Calculated properties

Formula & Space group & System & Method & Remark & Result \\
\hline
Mn$_4$O$_3$S$_3$ & R32, #155 & (0001) biaxial strain, ε = +3% & DFT-PBE & doubtful & E(ε) − E(0) 10.46 meV/atom \\
SiSn & P6$_3$mc, #186 & (0001) biaxial strain, ε = -0.5% & DFT-PBE & - & E(ε) − E(0) 0.624 meV/atom \\
Sr$_2$TiSnO$_6$ (strontium titanium tin oxide) & Fm$\bar{3}$m, #225 & (001) biaxial strain, ε = -1% & SevenNet-l3i5 (machine-learned potential) & - & E(ε) − E(0) 2.560 meV/atom; ⟨σ$_∥$⟩ (tension positive) -3.209 GPa \\
Na$_4$LiF$_5$ (sodium lithium fluoride) & R$\bar{3}$m, #166 & [0001] axis strained uniaxially by +0.5% & SevenNet-l3i5 (machine-learned potential) & - & E(ε) − E(0) 0.066 meV/atom; σ$_{uniaxial}$ (tensile > 0) 0.360 GPa \\
wurtzite cadmium selenide & P6$_3$mc, #186 & [0001] axis strained uniaxially by +3% & PBE+D3 & - & E(ε) − E(0) 4.054 meV/atom; σ$_{uniaxial}$ (tensile > 0) 1.661 GPa \\
bcc iron & Im$\bar{3}$m, #229 & (001) biaxial strain, ε = -1.5% & EAM (force field) & - & E(ε) − E(0) 3.394 meV/atom; ⟨σ$_∥$⟩ (tension positive) -3.040 GPa \\
4H-ZnS & P63mc & -0.8% biaxial strain in the (0001) plane & DFT-PBEsol & - & E(ε) − E(0) 1.398 meV/atom; ⟨σ$_∥$⟩ (tension positive) -1.279 GPa \\
GeBi$_4$Te$_7$ & P$\bar{3}$m1, #164 & (0001) biaxial strain, ε = +0.5% & GFN1-xTB (tight binding) & - & E(ε) − E(0) 0.252 meV/atom; ⟨σ$_∥$⟩ (tension positive) 0.244 GPa \\
C$_2$Si$_3$ & Cm, #8 & [100] axis strained uniaxially by -3.6% & MACE-MPA-0 (machine-learned potential) & - & E(ε) − E(0) 10.55 meV/atom; σ$_{uniaxial}$ (tensile > 0) -8.007 GPa \\
alpha-NiS & P63/mmc & -0.75% uniaxial strain along [1-100] & PET-OMat-S (machine-learned potential) & - & E(ε) − E(0) 0.150 meV/atom; σ$_{uniaxial}$ (tensile > 0) -0.432 GPa \\
cubic cesium lead fluoride & - & [111] axis strained uniaxially by -0.5% & DFT-PBE & - & E(ε) − E(0) 0.086 meV/atom; σ$_{uniaxial}$ (tensile > 0) -0.156 GPa \\
zinc silicon nitride (ZnSiN$_2$) & P3m1, #156 & +3.6% (0001) biaxial strain, out-of-plane dimension fixed & PET-OMAD-S (machine-learned potential) & - & E(ε) − E(0) 36.12 meV/atom; ⟨σ$_∥$⟩ (tension positive) 14.37 GPa \\
Al$_2$In$_2$N$_3$P & Pmm2, #25 & (001) biaxial strain, ε = +2.25% & PET-OMAD-S (machine-learned potential) & - & E(ε) − E(0) 6.146 meV/atom; ⟨σ$_∥$⟩ (tension positive) 2.758 GPa \\
Ge$_{11}$Si & Cm, #8 & (010) biaxial strain, ε = +1% & PET-OMAD-S (machine-learned potential) & - & E(ε) − E(0) 1.975 meV/atom; ⟨σ$_∥$⟩ (tension positive) 1.388 GPa \\
NiPt3Si4 & Pm & -2.4% biaxial strain in the (001) plane & MACE-MPA-0 (machine-learned potential) & - & E(ε) − E(0) 13.55 meV/atom; ⟨σ$_∥$⟩ (tension positive) -6.440 GPa \\
Cd$_3$HgTe$_4$ (cadmium mercury telluride) & P3m1, #156 & (0001) biaxial strain, ε = +1% & Stillinger-Weber (force field) & - & E(ε) − E(0) 1.631 meV/atom; ⟨σ$_∥$⟩ (tension positive) 0.765 GPa \\
wurtzite AlSb & P63mc & -2.4% biaxial strain in the (0001) plane & MACE-MPA-0 (machine-learned potential) & - & E(ε) − E(0) 11.68 meV/atom; ⟨σ$_∥$⟩ (tension positive) -2.673 GPa \\
Sn$_3$SiO$_8$ & R$\bar{3}$, #148 & (0001) biaxial strain, ε = +2.4% & MACE-MPA-0 (machine-learned potential) & - & E(ε) − E(0) 18.08 meV/atom; ⟨σ$_∥$⟩ (tension positive) 11.03 GPa \\
Ag$_4$Na$_4$Se$_2$TeS & I4mm, #107 & [100] axis strained uniaxially by +1.6% & DFT (LDA) & - & E(ε) − E(0) 0.559 meV/atom; σ$_{uniaxial}$ (tensile > 0) 0.612 GPa \\
cubic barium zirconate & - & (110) biaxial strain, ε = +2% & rigid-ion Morse (force field) & - & E(ε) − E(0) 11.93 meV/atom; ⟨σ$_∥$⟩ (tension positive) 6.255 GPa \\
Cd2ZnTe3 & Imm2 & -1% biaxial strain in the (010) plane & bond-order (force field) & - & E(ε) − E(0) 1.552 meV/atom; ⟨σ$_∥$⟩ (tension positive) -0.788 GPa \\
ScZnInO4 & R3m & +1.5% biaxial strain in the (0001) plane, other dimensions held & PET-OMat-S (machine-learned potential) & - & E(ε) − E(0) 6.526 meV/atom; ⟨σ$_∥$⟩ (tension positive) 5.107 GPa \\
hafnium titanate (HfTiO$_4$) & P$\bar{4}$2$_1$m, #113 & under +4.5% shear between [100] and [001] & DFT-PBE & - & E(ε) − E(0) 7.758 meV/atom; shear stress component 4.668 GPa \\
MgZn4O5 & R3m & -1.5% biaxial strain in the (0001) plane & rigid-ion Morse (force field) & - & E(ε) − E(0) 4.154 meV/atom; ⟨σ$_∥$⟩ (tension positive) -3.835 GPa \\